Calculated properties

formula	symmetry	case	method	remark	e²qQ/h of ⁴⁷Ti [MHz]
rutile TiO2	No. 136	substitutional Rh on the Ti site, charge 0, spin 1/2, about C2h symmetry, nucleus: Ti with 6 O at 1.92 to 1.99 Å, 3.58 Å from the atom with the most spin, mean of 4 alike	PBEsol on HSE06 geometries	not checked against measurements	-15.2
MgO	-	substitutional Ga on the Mg site complexed with substitutional Ti on the Mg site, charge -1, spin 1, about C2v symmetry, nucleus: Ti with 6 O at 2.16 to 2.28 Å, part of the defect and with the most spin	PBEsol on HSE06 geometries	not checked against measurements	-38.0